Calculated properties

Calculations on the reaction cyclo[CCHCHCHCH]* → cyclo[CCCHCHCH]* + H* on Ru(10-11) with harmonic transition-state theory on optB88-vdW//rev-vdW-DF2 (remark: the same calculation in rev-vdW-DF2 missed its lab check on barriers) yield a log10(k_f/s⁻¹) at 200 °C of 7.9, a log10(k_f/s⁻¹) at 300 °C of 8.9, a log10(k_f/s⁻¹) at 400 °C of 9.5 and a 300 °C reverse rate constant per site at unit coverages, log10(k/s⁻¹) of 7.4. Calculations on C5H6(a) → C5H5(a) + H(a) on CoSi2(110) (Co/Si-terminated) with harmonic transition-state theory on RPBE//rev-vdW-DF2 yield a log10(k_f/s⁻¹) at 200 °C of 2.3, a log10(k_f/s⁻¹) at 300 °C of 4.2, a log10(k_f/s⁻¹) at 400 °C of 5.4, a 300 °C reverse rate constant per site at unit coverages, log10(k/s⁻¹) of 6.3 and a log10 of the reactive sticking coefficient at 300 °C of -11.4. With harmonic transition-state theory on optB88-vdW//rev-vdW-DF2, we obtain for the bond scission step MoNI3* → MoI3* + N* on the Mo/N-terminated (001) facet of β-Mo2N (remark: the same calculation in rev-vdW-DF2 missed its lab check on barriers; the program warned about an electronic state; the barrier may be far too high, as the path may not begin at the reactant's lowest pose; only an estimate, as no saddle converged) a log10(k_f/s⁻¹) at 200 °C of 1.3, a log10(k_f/s⁻¹) at 300 °C of 3.3 and a log10(k_f/s⁻¹) at 400 °C of 4.7. With harmonic transition-state theory on RPBE//rev-vdW-DF2, we obtain for the elementary step SiH3I* + * → SiH3* + I* on Cu(111) (remark: the reactant is unbound in this method, so this means little) a log10(k_f/s⁻¹) at 200 °C of 11.7, a log10(k_f/s⁻¹) at 300 °C of 11.8 and a log10(k_f/s⁻¹) at 400 °C of 12.0. With harmonic transition-state theory on r²SCAN+rVV10//rev-vdW-DF2, we obtain for the dissociation of SiHN(C(CH3)(NCH3))(CH3)* into Me-amd* and SiH* on Rh(111) (Me-amd: N,N'-dimethylacetamidinate) (remark: the same calculation in rev-vdW-DF2 missed its lab check on barriers; the slab's lower magnetic state isn't used) a log10(k_f/s⁻¹) at 200 °C of 10.4, a log10(k_f/s⁻¹) at 300 °C of 10.9, a log10(k_f/s⁻¹) at 400 °C of 11.2 and a 300 °C reverse rate constant per site at unit coverages, log10(k/s⁻¹) of 8.7. Calculations on SiClOH* → OH* + SiCl* on the Si-terminated (10-11) surface of hexagonal MoSi2 with harmonic transition-state theory on r²SCAN+rVV10//rev-vdW-DF2 (remark: the same calculation in rev-vdW-DF2 missed its lab check on barriers) yield a log10(k_f/s⁻¹) at 200 °C of 10.4, a log10(k_f/s⁻¹) at 300 °C of 10.8, a log10(k_f/s⁻¹) at 400 °C of 11.2 and a 300 °C reverse rate constant per site at unit coverages, log10(k/s⁻¹) of 7.9. Calculations on the splitting of adsorbed cyclo[CH(SiCl)CHCHCHCH] into surface-bound Cp and SiCl fragments on the PtSi(011) slab terminated by silicon (cell edges b < a < c) with harmonic transition-state theory on r²SCAN+rVV10//rev-vdW-DF2 (remark: the same calculation in rev-vdW-DF2 missed its lab check on barriers) yield a log10(k_f/s⁻¹) at 200 °C of 4.7, a log10(k_f/s⁻¹) at 300 °C of 6.4, a log10(k_f/s⁻¹) at 400 °C of 7.5 and a 300 °C reverse rate constant per site at unit coverages, log10(k/s⁻¹) of 9.3. Calculations on SiI2N(C(CH3)(NCH3))(CH3)* + I* formation from SiI3N(C(CH3)(NCH3))(CH3)* on (100)-oriented, nickel-terminated δ-Ni2Si (axes chosen so that b < a < c) with harmonic transition-state theory on optB88-vdW//rev-vdW-DF2 (remark: the same calculation in rev-vdW-DF2 missed its lab check on barriers; a lower, chelated state may have been missed) yield a log10(k_f/s⁻¹) at 200 °C of 10.7, a log10(k_f/s⁻¹) at 300 °C of 11.1 and a log10(k_f/s⁻¹) at 400 °C of 11.3. With harmonic transition-state theory on rev-vdW-DF2, we obtain for the reaction Ir(EtCp)* + O* → Ir(cyclo[C(CHCH3)CHCHCHCH])* + OH* on Ir(111) (remark: this method missed its lab check on barriers) a base-10 logarithm of the per-site forward rate constant in s⁻¹ at 200 °C and unit coverages of 1.4, a base-10 logarithm of the per-site forward rate constant in s⁻¹ at 300 °C and unit coverages of 3.4, a base-10 logarithm of the per-site forward rate constant in s⁻¹ at 400 °C and unit coverages of 4.8 and a 300 °C reverse rate constant per site at unit coverages, log10(k/s⁻¹) of 7.6. With harmonic transition-state theory on RPBE//rev-vdW-DF2, we obtain for the splitting of surface-bound TiF2 into surface-bound TiF and one fluorine adatom on the silicon/titanium-terminated (131) face of C54 TiSi2 (a-axis shortest, c-axis longest) (remark: the saddle has no imaginary mode on a rigid slab; the surface itself rearranges) a log10(k_f/s⁻¹) at 200 °C of -0.1, a log10(k_f/s⁻¹) at 300 °C of 2.1, a log10(k_f/s⁻¹) at 400 °C of 3.7 and a 300 °C reverse rate constant per site at unit coverages, log10(k/s⁻¹) of 9.1. Calculations on the reaction TaNBr4* → TaNBr3* + Br* on N-terminated ε-TaN(10-11) with harmonic transition-state theory on rev-vdW-DF2 (remark: this method missed its lab check on barriers) yield a log10(k_f/s⁻¹) at 200 °C of 10.5, a log10(k_f/s⁻¹) at 300 °C of 10.8, a log10(k_f/s⁻¹) at 400 °C of 11.0 and a 300 °C reverse rate constant per site at unit coverages, log10(k/s⁻¹) of -1.0. Calculations on Hf(NH2)Br(ads) → Hf(NH2)(ads) + Br(ads) on HfN(100) with mixed Hf/N termination with harmonic transition-state theory on rev-vdW-DF2 (remark: this method missed its lab check on barriers; the program warned about an electronic state) yield a log10(k_f/s⁻¹) at 200 °C of 2.2, a log10(k_f/s⁻¹) at 300 °C of 4.0, a log10(k_f/s⁻¹) at 400 °C of 5.3 and a 300 °C reverse rate constant per site at unit coverages, log10(k/s⁻¹) of 12.3.